Calculated properties

NH3-facilitated reaction of water with Si(OH)3-SiH3 (a silicon cluster model) that breaks the Si–Si bond in aqueous solution, plus 3 explicit H2O, etchant conc. 1 M, proceeding associatively; LC-ωPBE-D3(BJ)/SMD//B3LYP-D4 (remark: this method missed its lab check; the change with temperature is unreliable); log10 of the reaction rate per bond in 1/s from the Eyring equation at 80 °C with 1 M etchant: 1.4
Ti(OH)3-OSi(OH)3 + HF2⁻ reaction in water (Ti–O bond breaking, Ti silicate cluster model), microsolvated by 3 extra waters, 1 mol/L etchant, metal binds the entering ligand first; PBE0-D3(BJ)/SMD//B3LYP-D4 (remark: this method missed its lab check; the change with temperature is unreliable; the metal has fewer neighbors than in many solids, so may react far more easily than its film; the metal may hold too few waters; ωB97M-V's barriers on metals are below measured ones; forms with a further bridge, which can be much lower, were left out); log10 of the reaction rate per bond in 1/s from the Eyring equation at 80 °C with 1 M etchant: 6.0
aqueous-phase Si–N bond breaking by HCl in silicon nitride modeled by the Si(NH2)2F-NHSiH3 cluster, 3 additional explicit water molecules, 1 M preassociated etchant, associative pathway; LC-ωPBE-D3(BJ)/SMD//B3LYP-D4 (remark: this method missed its lab check; the change with temperature is unreliable; probably overstates the barrier, as another protonated group would leave first; ωB97M-V's Si-N barriers are far below those from measured etch rates); common logarithm of the transition-state theory (TST) rate per bond per second with 1 molar pre-associated etchant at 80 °C: -5.0
the aqueous cleavage of the Si-N bond of Si(OSiH3)3-NHSiH3 (a cluster model of silicon oxynitride) by OH⁻, 3 further explicit waters, etchant at 1 mol/L, associative path; r²SCAN-D4/SMD//B3LYP-D4 (remark: this method missed its lab check; the change with temperature is unreliable; ωB97M-V's Si-N barriers are far below those from measured etch rates); log10 of the reaction rate per bond in 1/s from the Eyring equation at 80 °C with 1 M etchant: 5.4
the aqueous cleavage of the Si-Ge bond of Si(GeH3)F2-GeH3 (a cluster model of SiGe) by F⁻, 3 further explicit waters, etchant at 1 mol/L, associative path; ωB97M-V/C-PCM//B3LYP-D4 (remark: this method missed its lab check; the change with temperature is unreliable; ωB97M-V's barriers for Ge and SiGe are far above those from measured etch rates); log10 of the reaction rate per bond in 1/s from the Eyring equation at 80 °C with 1 M etchant: 5.5
the aqueous cleavage of the Si-N bond of Si(NH2)2(OH)-N(SiH3)2 (a cluster model of silicon nitride) by acid hydrolysis with H3O⁺, 3 further explicit waters, etchant at 1 mol/L, associative path; LC-ωPBE-D3(BJ)/SMD//B3LYP-D4 (remark: this method missed its lab check; the change with temperature is unreliable; probably overstates the barrier, as another protonated group would leave first; ωB97M-V's Si-N barriers are far below those from measured etch rates); log10 of the reaction rate per bond in 1/s from the Eyring equation at 80 °C with 1 M etchant: 2.5; log10 of the reaction rate per bond in 1/s from the Eyring equation at 160 °C with 1 M etchant: 4.0
the aqueous cleavage of the Si-O bond of Si(OSiH3)2(CH3)-OSiH3 (a cluster model of a low-k organosilicate) by HF with HCl, 3 further explicit waters, etchant at 1 mol/L, its parts already together, associative path; ωB97M-V/C-PCM//B3LYP-D4 (remark: this method missed its lab check; the change with temperature is unreliable); common logarithm of the transition-state theory (TST) rate per bond per second with 1 molar pre-associated etchant at 80 °C: -1.2
aqueous cleavage of the Si-Cl bond of Si(OSiH3)(OH)2-Cl (a cluster model of SiO2 with leftover Cl) by water, 3 additional explicit water molecules, pure water, direct pathway without an adduct; ωB97M-V/C-PCM//B3LYP-D4 (remark: this method missed its lab check; the change with temperature is unreliable); log10 of the reaction rate per bond in 1/s from the Eyring equation for pure water at 80 °C: 5.5; log10 of the reaction rate per bond in 1/s from the Eyring equation for pure water at 160 °C: 5.5
aqueous-phase Si–N bond breaking by H2SO4 in silicon nitride modeled by the Si(NHSiH3)3-NH2 cluster, 3 additional explicit water molecules, 1 M preassociated etchant, associative pathway; ωB97M-V/C-PCM//B3LYP-D4 (remark: this method missed its lab check; the change with temperature is unreliable; ωB97M-V's Si-N barriers are far below those from measured etch rates); common logarithm of the transition-state theory (TST) rate per bond per second with 1 molar pre-associated etchant at 80 °C: 5.1; common logarithm of the transition-state theory (TST) rate per bond per second with 1 molar pre-associated etchant at 160 °C: 6.1
Si–N bond cleavage in the silicon oxynitride cluster model Si(OSiH3)3-NHSiH3 by H3PO4 in aqueous solution, plus 3 explicit H2O, etchant conc. 1 M, proceeding associatively; LC-ωPBE-D3(BJ)/SMD//B3LYP-D4 (remark: this method missed its lab check; the change with temperature is unreliable; ωB97M-V's Si-N barriers are far below those from measured etch rates); log10 of the reaction rate per bond in 1/s from the Eyring equation at 80 °C with 1 M etchant: 3.2; log10 of the reaction rate per bond in 1/s from the Eyring equation at 160 °C with 1 M etchant: 2.9
aqueous cleavage of the Si-H bond of Si(SiH3)3-H (a cluster model of silicon) by two HF, 3 extra explicit H2O, [preassociated etchant] = 1 M, direct route, no adduct; LC-ωPBE-D3(BJ)/SMD//B3LYP-D4 (remark: this method missed its lab check; the change with temperature is unreliable); common logarithm of the transition-state theory (TST) rate per bond per second with 1 molar pre-associated etchant at 80 °C: -4.2
Si-O hydrolysis aided by H2PO4⁻ (aqueous, SiO2 modeled as the cluster Si(OH)3-OSiH3), plus 3 explicit H2O, etchant conc. 1 M, proceeding associatively; r²SCAN-D4/SMD//B3LYP-D4 (remark: this method missed its lab check; the change with temperature is unreliable); log10 of the reaction rate per bond in 1/s from the Eyring equation at 80 °C with 1 M etchant: 4.2; log10 of the reaction rate per bond in 1/s from the Eyring equation at 160 °C with 1 M etchant: 4.0
aqueous cleavage of the Hf-O bond of Hf(OH)3-OAl(OH)2(H2O) (a cluster model of doped or mixed HfO2) by OH⁻, 3 extra explicit H2O, [etchant] = 1 M, hydrolysis pathway; r²SCAN-D4/SMD//B3LYP-D4 (remark: this method missed its lab check; the change with temperature is unreliable; the metal has fewer neighbors than in many solids, so may react far more easily than its film; the metal may hold too few waters; ωB97M-V's barriers on metals are below measured ones; forms with a further bridge, which can be much lower, were left out); log10 of the reaction rate per bond in 1/s from the Eyring equation at 80 °C with 1 M etchant: 6.8
HF-facilitated splitting of the Si–N linkage of Si(NHSiH3)2(OH)-NHSiH3 (a molecular model of silicon nitride) by water in aqueous media, plus 3 explicit H2O, etchant conc. 1 M, proceeding associatively; LC-ωPBE-D3(BJ)/SMD//B3LYP-D4 (remark: this method missed its lab check; the change with temperature is unreliable; ωB97M-V's Si-N barriers are far below those from measured etch rates); log10 of the reaction rate per bond in 1/s from the Eyring equation at 80 °C with 1 M etchant: 1.5
Si-Si scission by HF(aq) (Si model cluster: Si(SiH3)2F-SiH3), plus 3 explicit H2O, etchant conc. 1 M, proceeding associatively; DLPNO-CCSD(T)/CBS//B3LYP-D4 plus ωB97M-V/SMD solvation (remark: this method missed its lab check; the change with temperature is unreliable; the vibrations don't confirm a saddle); log10 of the reaction rate per bond in 1/s from the Eyring equation at 80 °C with 1 M etchant: -3.9
Ge–Sn bond cleavage in GeH2(OH)-SnH3 (a cluster model of GeSn) by HF in aqueous solution, plus 3 explicit H2O, etchant conc. 1 M, proceeding associatively; LC-ωPBE-D3(BJ)/SMD//B3LYP-D4 (remark: this method missed its lab check; the change with temperature is unreliable); log10 of the reaction rate per bond in 1/s from the Eyring equation at 80 °C with 1 M etchant: -7.2
cleavage of the Si–O bond in Si(CH3)3-OH, a molecular model of low-k organosilicate glass, by aqueous HF + H3O⁺, 3 extra explicit H2O, [preassociated etchant] = 1 M, direct route, no adduct; LC-ωPBE-D3(BJ)/SMD//B3LYP-D4 (remark: this method missed its lab check; the change with temperature is unreliable); common logarithm of the transition-state theory (TST) rate per bond per second with 1 molar pre-associated etchant at 80 °C: 2.6
the aqueous cleavage of the Si-Cl bond of SiCl(OH)2-Cl by water, 3 further explicit waters, in pure water, associative path; r²SCAN-D4/SMD//B3LYP-D4 (remark: this method missed its lab check; the change with temperature is unreliable); log10 of the reaction rate per bond in 1/s from the Eyring equation for pure water at 80 °C: 6.3; log10 of the reaction rate per bond in 1/s from the Eyring equation for pure water at 160 °C: 6.0
H3O⁺-mediated Si–O bond hydrolysis in Si(CH3)2(OH)–OSi(OH)3 (low-k SiCOH cluster model) in aqueous solution, plus 3 explicit H2O, etchant conc. 1 M, proceeding associatively; LC-ωPBE-D3(BJ)/SMD//B3LYP-D4 (remark: this method missed its lab check; the change with temperature is unreliable; probably too high, as the hydronium must stay beside the bond); log10 of the reaction rate per bond in 1/s from the Eyring equation at 80 °C with 1 M etchant: -4.0; log10 of the reaction rate per bond in 1/s from the Eyring equation at 160 °C with 1 M etchant: -2.8
oxidation of the Ge–Si bond in the SiGe cluster model Ge(SiH3)2F-SiH3 by HO2⁻ in water, explicit solvation by 3 extra waters, 1 molar etchant, oxidation in more than one elementary step; r²SCAN-D4/SMD//B3LYP-D4 (remark: this method missed its lab check; the change with temperature is unreliable; ωB97M-V's barriers for Ge and SiGe are far above those from measured etch rates); log10 of the reaction rate per bond in 1/s from the Eyring equation at 80 °C with 1 M etchant: 8.5
attack of aqueous F⁻, accompanied by NH4⁺, on SiO2 (modeled by the Si(OSiH3)3-OH cluster) with rupture of the Si–O bond, 3 additional explicit water molecules, 1 M preassociated etchant, associative pathway; ωB97M-V/C-PCM//B3LYP-D4 (remark: this method missed its lab check; the change with temperature is unreliable); common logarithm of the transition-state theory (TST) rate per bond per second with 1 molar pre-associated etchant at 80 °C: 2.0
wet-etch step in which aqueous OH⁻ cleaves the SiC or SiCO model cluster Si(OH)3-CH2SiH3 at the Si-C bond, plus 2 explicit H2O, etchant conc. 1 M, proceeding associatively; ωB97M-V/C-PCM//B3LYP-D4 (remark: this method missed its lab check; the change with temperature is unreliable); log10 of the reaction rate per bond in 1/s from the Eyring equation at 80 °C with 1 M etchant: 0.0
oxidation of the Si–Ge bond in the SiGe cluster model SiH2(GeH3)-GeH3 by HO2⁻ in water, explicit solvation by 3 extra waters, 1 molar etchant, oxidation in more than one elementary step; DLPNO-CCSD(T)/CBS//B3LYP-D4 plus ωB97M-V/SMD solvation (remark: this method missed its lab check; the change with temperature is unreliable; ωB97M-V's barriers for Ge and SiGe are far above those from measured etch rates); log10 of the reaction rate per bond in 1/s from the Eyring equation at 80 °C with 1 M etchant: 4.8
Ga–O bond cleavage in Ga(OH)2(H2O)-OGa(OH)2(H2O) (a cluster model of Ga2O3) by HF in aqueous solution, microsolvated by 3 extra waters, 1 mol/L etchant, metal binds the entering ligand first; PBE0-D3(BJ)/SMD//B3LYP-D4 (remark: this method missed its lab check; the change with temperature is unreliable; the metal has fewer neighbors than in many solids, so may react far more easily than its film; the metal may hold too few waters; ωB97M-V's barriers on metals are below measured ones; forms with a further bridge, which can be much lower, were left out); log10 of the reaction rate per bond in 1/s from the Eyring equation at 80 °C with 1 M etchant: 7.5